Formula, Symmetry, Case, Functional, Remark, Ionisation potential from a semi-local functional [eV], CBM depth below vacuum (semi-local functional) [eV]
orthorhombic tungsten molybdenum sulfide WMoS4, Pnma, "(001) surface, against: TiO2", r²SCAN+rVV10, -, 5.39, 4.32
Ac4Si2PO8Cl, P21/m, (100) surface, r²SCAN+rVV10, -, 3.96, 1.30
orthorhombic SnSiO2F4, Cmme, (001) surface, r²SCAN+rVV10, the crystal distorts in a learned potential, 9.94, 5.79
orthorhombic Sn3GeSe4, Pmc21, "(001) surface, against: TiO2", r²SCAN+rVV10, from the mean of two unlike faces, 4.70, 3.75
monoclinic BiSr2SbO6, P21/c, (010) surface, r2SCAN, -, 5.01, 2.42
SnSO4, Pnma, (100) surface, r²SCAN+rVV10, about 1.8 eV less on a face of like energy; the crystal distorts in a learned potential, 8.26, 3.83
triclinic LaAc3O9, P-1, (20-1) surface, r2SCAN, about 0.3 eV less on a face of like energy, 5.19, 1.60
monoclinic AsP3S6, Pc, "(010) surface, against: water", r²SCAN+rVV10, -, 5.95, 3.68
trigonal gallium aluminum sulfide Ga2AlS4, P-3m1, (0001) surface, r²SCAN+rVV10, -, 7.62, 5.73
Rb2Na4Ba6Sr3Te12, P-3m1, (0001) surface, r²SCAN+rVV10, -, 1.58, -0.62
orthorhombic Mo2RbO4F5, Pnma, (001) surface, r²SCAN+rVV10, the crystal distorts in a learned potential, 9.25, 5.77
orthorhombic Ga8Zn3O3N8HF, Pmn21, (010) surface, r²SCAN+rVV10, -, 8.04, 6.45
tetragonal magnesium hafnium oxide Mg2HfO4, P4122, (001) surface, r²SCAN+rVV10, -, 6.42, 0.83
orthorhombic CdLi2GeSe2S2, Pmn21, "(010) surface, against: water", r²SCAN+rVV10, -, 6.11, 3.56
double perovskite calcium magnesium tungstate, -, "(010) surface, against: GaN", r2SCAN, about 1.7 eV less on a face of like energy, 7.30, 3.41
pseudobrookite TiSc2O5, -, "(110) surface, against: GaAs", r2SCAN, -, 6.69, 3.00
trigonal HfSi2N4, P-3m1, (0001) surface, r²SCAN+rVV10, -, 6.56, 5.12
trigonal Y2CBr2, P-3m1, "(0001) surface, against: TiO2", r²SCAN+rVV10, -, 5.87, 4.75
cubic sodium tetrachloromercurate(II), Fd-3m, (310) surface, r²SCAN+rVV10, about 0.6 eV less on a face of like energy, 7.58, 4.56
triclinic indium niobium fluoride InNbF8, P-1, (001) surface, r²SCAN+rVV10, -, 10.63, 4.89
CsSi, C2/c, (100) surface, r²SCAN+rVV10, -, 2.22, 0.44
Pb2TeO5, C2/c, "(001) surface, against: water", r²SCAN+rVV10, -, 5.73, 3.07
trigonal TiSO7Se, P-3, (0001) surface, r²SCAN+rVV10, -, 5.99, 3.17
monoclinic lithium vanadium molybdenum oxide LiVMoO6, C2/m, (001) surface, r²SCAN+rVV10, -, 9.30, 6.38